crystal & symmetry & system & theory & remark & result \\
\hline
LaPdGe2Si & I4mm & -1% biaxial strain in the (100) plane & HSE06 & - & density of states within about 0.2 eV of the Fermi energy 0.216 states/eV per atom; strain-induced change in total energy 2.264 meV/atom; ⟨σ∥⟩ (tension positive) -1.950 GPa \\
Ti3Ge & Pm-3n & on the lattice of Ti3Sn & mBEEF & - & density of states within about 0.2 eV of the Fermi energy 0.611 states/eV per atom; electron spin polarization in an energy window around EF -6.85 %; maximum local spin moment 0.960 μ_B \\
ordered Ti0.5Hf0.5CuGe2 & P4mm & - & PBEsol & - & density of states within about 0.2 eV of the Fermi energy 0.451 states/eV per atom; arithmetic mean of the Voigt and Reuss shear moduli 80.45 GPa; Hill-averaged Young's modulus 200.7 GPa; C11 221.5 GPa; C12 94.75 GPa; C13 90.49 GPa \\
ZrTaSnS6 & P3m1 & at 1 GPa & TM & - & density of states within about 0.2 eV of the Fermi energy 0.285 states/eV per atom \\
CoPd8 & I4/mmm & - & PBEsol & - & density of states within about 0.2 eV of the Fermi energy 1.483 states/eV per atom; electron spin polarization in an energy window around EF -50.60 %; arithmetic mean of the Voigt and Reuss shear moduli 70.67 GPa; Hill-averaged Young's modulus 190.1 GPa; C11 319.6 GPa; C12 119.4 GPa \\
hafnium thallium nitride (Hf2TlN) & P63/mmc & - & r2SCAN & - & density of states within about 0.2 eV of the Fermi energy 0.384 states/eV per atom \\
intermetallic W2MoPt & P4/mmm & - & r2SCAN & - & density of states within about 0.2 eV of the Fermi energy 0.720 states/eV per atom; Fermi-surface average of vF 6.442 10⁵ m/s; arithmetic mean of the Voigt and Reuss shear moduli 122.5 GPa; Hill-averaged Young's modulus 324.3 GPa; C11 390.2 GPa; C12 267.2 GPa \\
ordered MgNi2As0.5P1.5 & Amm2 & shear strain of +1.8% between the [100] and [001] directions & r2SCAN & - & density of states within about 0.2 eV of the Fermi energy 0.423 states/eV per atom; strain-induced change in total energy 0.429 meV/atom; shear stress σs 0.573 GPa \\
europium copper cobalt phosphide (EuCuCoP2) & I-4m2 & - & LDA+U & - & density of states within about 0.2 eV of the Fermi energy 0.680 states/eV per atom; electron spin polarization in an energy window around EF 6.59 %; maximum local spin moment 6.654 μ_B \\
intermetallic Cd2Cu & I4/mmm & - & PBEsol & - & density of states within about 0.2 eV of the Fermi energy 0.229 states/eV per atom; Fermi-surface average of vF 13.98 10⁵ m/s; direction-averaged ωp 8.763 eV; ωp (basal plane) 8.662 eV; Drude plasma frequency for light polarized along c 8.960 eV; mean ρ0 × λ over crystal directions 9.683 10⁻¹⁶ Ω m² \\
rubidium lithium zinc fluoride (RbLiZnF6) & P312 & ε_[0001] = -1.5%, uniaxial & BEEF-vdW & doubtful: the average over energy may be far from the value at the Fermi level itself, and can even change the other way & density of states within about 0.2 eV of the Fermi energy 1.740 states/eV per atom \\
La2Co2I & P-6m2 & - & v2-sregTM & - & density of states within about 0.2 eV of the Fermi energy 0.829 states/eV per atom \\
intermetallic FeNi2Ag & R-3m & - & r2SCAN & - & density of states within about 0.2 eV of the Fermi energy 0.845 states/eV per atom; Fermi-surface average of vF 3.989 10⁵ m/s; electron spin polarization in an energy window around EF -66.82 %; maximum local spin moment 3.095 μ_B \\
potassium copper phosphide (KCu4P3) & R-3m & - & r2SCAN & - & density of states within about 0.2 eV of the Fermi energy 0.440 states/eV per atom \\
TiNbCN & P4mm & - & HSEsol+SOC & - & density of states within about 0.2 eV of the Fermi energy 0.333 states/eV per atom \\
Si2CGe & P63mc & (0001) in-plane biaxial strain of -0.75% & r2SCAN & - & density of states within about 0.2 eV of the Fermi energy 0.156 states/eV per atom; strain-induced change in total energy 1.306 meV/atom; ⟨σ∥⟩ (tension positive) -1.767 GPa \\